Nb2CoAl3 (space group Cmcm) / r2SCAN meta-GGA / energy of formation -0.47 eV per atom
La4Ga4H (space group Cm) / r2SCAN meta-GGA / energy of formation -0.71 eV per atom
Y4In2Se7 (space group P21/m) / r2SCAN meta-GGA / energy of formation -1.72 eV per atom
TaW2Si (space group P4/nmm) / r2SCAN meta-GGA / energy of formation -0.15 eV per atom
LaCu3Se3 (space group Pnma) / HSE06+D3 / energy of formation -0.99 eV per atom
Ti2Ir2PtZn (space group Cmmm) / r2SCAN meta-GGA / energy of formation -0.80 eV per atom
Na2CaPd2 (space group Immm) / r2SCAN meta-GGA / energy of formation -0.28 eV per atom
Rb2CuVTe2Se2 (space group C2/c) / r2SCAN+rVV10 / energy of formation -0.89 eV per atom
Y3AuO6 (space group P-1) / r2SCAN meta-GGA / energy of formation -3.00 eV per atom
BiNi2Re2SbO14 (space group P3) / r2SCAN+U+rVV10 / energy of formation -1.48 eV per atom
Ba2RuGe3 (space group P-62m) / r2SCAN meta-GGA / energy of formation -0.53 eV per atom
LaIr2Ge2 (space group P4/nmm) / r2SCAN meta-GGA / energy of formation -0.87 eV per atom
K4Sc14Se21 (space group C2/m) / DFT-LDA / energy of formation -1.72 eV per atom
Co7Si18 (space group R-3m) / r2SCAN meta-GGA / energy of formation -0.30 eV per atom
LiRh2O4 (space group Fd-3m) / r2SCAN meta-GGA / energy of formation -1.23 eV per atom
SrCaTi2O6 (space group R3) / HSE06 hybrid DFT / energy of formation -3.26 eV per atom
V7S8 (space group C2/m) / r2SCAN meta-GGA / energy of formation -1.30 eV per atom
Na7Nb8O24 (space group R3) / r2SCAN meta-GGA / energy of formation -2.68 eV per atom
Ti3Ag4C2 (space group P-3m1) / r2SCAN meta-GGA / energy of formation -0.48 eV per atom
beryllium telluride (space group Pnnm) / r2SCAN+rVV10 / energy of formation -0.38 eV per atom
NaAlSnP2 (space group Pnma) / r2SCAN+rVV10 / energy of formation -0.46 eV per atom
CuGe10MoTe8Se4 (space group P3m1) / r2SCAN+rVV10 / energy of formation -0.06 eV per atom
Ba6Au2Sc2HfO10 (space group I4/mmm) / r2SCAN meta-GGA / energy of formation -2.89 eV per atom
Zn2VO4 (space group Imma) / HSE06 hybrid DFT / energy of formation -1.98 eV per atom
Sr7Pt7GaAlF48 (space group P1) / r2SCAN0 / energy of formation -2.76 eV per atom
CrRhO3 (space group R32) / HSE06 hybrid DFT / energy of formation -1.61 eV per atom
Cs3Ga2BTe2S4 (space group C2/c) / r2SCAN+rVV10 / energy of formation -1.01 eV per atom
Te4O9 (space group R-3) / r2SCAN+rVV10 / energy of formation -1.12 eV per atom
ErCuO2 (space group P63/mmc) / HSE06 hybrid DFT / energy of formation -2.56 eV per atom
LiNd3CuTa(Te2O6)(SO4)4(TeO3)2 (space group P1) / r2SCAN+U / energy of formation -2.05 eV per atom
Lu3Al3Ti2O12 (space group Ia-3d) / r2SCAN meta-GGA / energy of formation -3.48 eV per atom
Zr3NbMoMnGe3 (space group Pmn21) / r2SCAN meta-GGA / energy of formation -0.67 eV per atom